Simulation summary

Task: estimate the DFT (LDA) result for Cs3AuO in No. 221.
Answer: theoretical Eg 0.0 eV